First-principles data

| formula | space group | system | theory | remark | result |
|---|---|---|---|---|---|
| ZrGe | Cmcm | - | OFR2 | - | density of states within about 0.2 eV of the Fermi level 0.353 states/eV per atom; mean Fermi velocity 4.110 10⁵ m/s |
| trigonal As2 La1 Mg2 | No. 164 | - | AM05 | without LO-TO splitting | highest zone-center phonon 274 cm-1 |
| Sb5AlN3P3 | P3m1 | on the lattice of In5AlN3P3 | r²SCAN | - | density of states within about 0.4 eV of the Fermi level 0.331 states/eV per atom |
| tetragonal Ag2 Al2 Cu2 Hf1 Zr1 | No. 115 | - | rev-vdW-DF2 | - | calculated band gap 0.00 eV |
| monoclinic Al1 O6 Sc1 Y2 | No. 12 | - | DFT-LDA | - | volume 10.9 Å³/atom |
| tetragonal Mg6 Sc1 Y1 | No. 123 | - | PET-MAD-S 1.6 (machine-learned potential) | - | bulk modulus 41 GPa |
| tetragonal In4 S1 Se1 Sn2 | No. 82 | - | PET-OMAD-S (machine-learned potential) | - | volume 31.5 Å³/atom |
| tetragonal Au2 Cu1 V1 | No. 119 | - | HSE | not the ground state; doubtful: the cell isn't fully relaxed | volume 15.9 Å³/atom |
| BeGeP2 | I-42d | - | r²SCAN | - | shear modulus (Hill average) 70.79 GPa; Young's modulus (Hill average) 168.7 GPa; elastic constant C11 161.5 GPa; elastic constant C12 55.61 GPa; elastic constant C13 54.88 GPa; elastic constant C33 165.6 GPa |
| Pb7SnSe8 | Fm-3m | - | r²SCAN | - | formation energy -0.65 eV/atom |
| orthorhombic Cl4 S1 Sc4 Se3 | No. 42 | +2% equibiaxial strain in (001), other strain components zero | r²SCAN+D3(BJ) | - | lowest optical phonon at the zone centre (negative if imaginary) 83.25 cm⁻¹ |
| monoclinic Ag1 I4 Rb2 Tl1 | No. 10 | fixed Rb$_2$KTlI$_4$ cell | GGA-PBEsol | - | lowest optical phonon at the zone centre (negative if imaginary) -42.17 cm⁻¹ |
| CaWO4 | I41/a | - | r²SCAN-L | - | calculated band gap 4.09 eV |
| trigonal Ta5 W4 | No. 164 | - | GGA-PBEsol | - | volume 16.6 Å³/atom |
| CaPd2SiAs | I4mm | - | r²SCAN+rVV10 | - | density of states within about 0.2 eV of the Fermi level 0.457 states/eV per atom |
| Hf2TiSe6 | P-3m1 | on the lattice of Hf2TiS6 | r²SCAN+D3(BJ) | - | lowest optical phonon at the zone centre (negative if imaginary) 30.48 cm⁻¹ |
| tetragonal As4 Hg2 Si1 Sn1 | No. 82 | - | GGA-PBEsol | - | formation energy 0.00 eV/atom |
| trigonal Ba1 O6 Sn1 W1 | No. 149 | - | HSE | - | lowest optical phonon at the zone centre (negative if imaginary) 79.33 cm⁻¹ |
| trigonal Al2 O9 Sr3 Zr1 | No. 164 | - | HSE | - | formation energy -2.80 eV/atom |
| Sc6Ir3Cu2Ag | Immm | - | HSE | - | volume 17.2 Å³/atom |
| In3Ga2B2As7 | R3m | - | GGA-PBEsol | - | lowest optical phonon at the zone centre (negative if imaginary) 29.53 cm⁻¹ |
| tetragonal Cu1 Pt1 W1 | No. 107 | - | HSE | - | density of states within about 0.2 eV of the Fermi level 0.316 states/eV per atom; mean Fermi velocity 6.538 10⁵ m/s |
| LuTaN2O | Ima2 | - | DD-r²SCANH | - | calculated smallest direct gap 2.356 eV |
| beta-cristobalite SiO$_2$ | No. 122 | (001) biaxial strain, ε = +0.8% | BKS (force field) | doubtful | energy relative to the unstrained cell 0.913 meV/atom; mean in-plane stress, positive in tension 1.098 GPa |